DFT results

At the HSE06 hybrid DFT level, Cs4Sr4AsPBi2 (space group I4mm) shows a frequency of the lowest Γ-point optical mode (negative values denote imaginary frequencies) of 18.41 cm-1.

According to r2SCAN meta-GGA, Ag2 As1 Bi1 O6 (space group C2, #5) has a frequency of the lowest Γ-point optical mode (negative values denote imaginary frequencies) of 63.85 cm-1.

According to HSE06 hybrid DFT, Ta5 W1 (space group P3̄m1, #164) (at 16 GPa) has a frequency of the lowest Γ-point optical mode (negative values denote imaginary frequencies) of 113.6 cm-1.

At the DFT-LDA level, Ca1 Cu1 O2 (space group P4/mmm, #123) (-0.75% uniaxial strain along [110]) shows a frequency of the lowest Γ-point optical mode (negative values denote imaginary frequencies) of 149.3 cm-1.

According to r2SCAN+rVV10, Mo2 S1 Se2 Te1 (space group P3m1, #156) has a frequency of the lowest Γ-point optical mode (negative values denote imaginary frequencies) of 23.46 cm-1.

At the r2SCAN meta-GGA level, Cl6 Cs1 Nb1 (space group R3̄, #148) (at 8 GPa) shows a frequency of the lowest Γ-point optical mode (negative values denote imaginary frequencies) of 85.36 cm-1, an average electronic part of the relative permittivity of 4.496, a zero-frequency electronic refractive index (directional average) of 2.120 and a birefringence Δn (n_e − n_o) of 0.001.

At the r2SCAN meta-GGA level, In1 K1 Si1 (space group P6̄m2, #187) shows a frequency of the lowest Γ-point optical mode (negative values denote imaginary frequencies) of 82.29 cm-1.

At the PET-OMat-S (machine-learned potential) level, Ag1 La1 Se4 Sr2 (space group P2/m, #10) shows a frequency of the lowest Γ-point optical mode (negative values denote imaginary frequencies) of -27.79 cm-1.

At the PET-MAD-S 1.6 (machine-learned potential) level, Mg1 Pd5 (space group Cmmm, #65) shows a frequency of the lowest Γ-point optical mode (negative values denote imaginary frequencies) of 118.7 cm-1.

According to PET-OMat-S+D3(BJ) (machine-learned potential), Li1 N1 Zn1 (space group F4̄3m, #216) (-0.5% uniaxial strain along [111]) has a frequency of the lowest Γ-point optical mode (negative values denote imaginary frequencies) of 352.5 cm-1, a lattice thermal conductivity at room temperature, averaged over x, y and z of 17.62 W/(m K), a κ_L perpendicular to c at room temperature of 17.54 W/(m K), a κ_L,c(300 K) of 17.80 W/(m K) and an isotropic average of the lattice thermal conductivity tensor at room temperature in the absence of isotopic disorder of 21.42 W/(m K).

At the r2SCAN meta-GGA level, RhCo4 (space group R-3m) shows a frequency of the lowest Γ-point optical mode (negative values denote imaginary frequencies) of 81.55 cm-1.

According to HSE06 hybrid DFT, MgWO4 (space group P21/c) has a frequency of the lowest Γ-point optical mode (negative values denote imaginary frequencies) of 12.95 cm-1.

According to rVV10, Pb2 S3 (space group R3̄m, #166) has a frequency of the lowest Γ-point optical mode (negative values denote imaginary frequencies) of 37.55 cm-1.

According to rVV10, MnAl (space group P4/mmm) (at 10 GPa) has a frequency of the lowest Γ-point optical mode (negative values denote imaginary frequencies) of 363.0 cm-1.

At the DFT (PBEsol) level, Ba3CuN2O (space group P4/mmm) shows a frequency of the lowest Γ-point optical mode (negative values denote imaginary frequencies) of 61.69 cm-1.

At the PET-MAD-S 1.6 (machine-learned potential) level, Cd2 Pb1 Rb2 Te4 (space group C2/m, #12) (on the lattice of Rb2PbCd2Se4) shows a frequency of the lowest Γ-point optical mode (negative values denote imaginary frequencies) of 41.85 cm-1.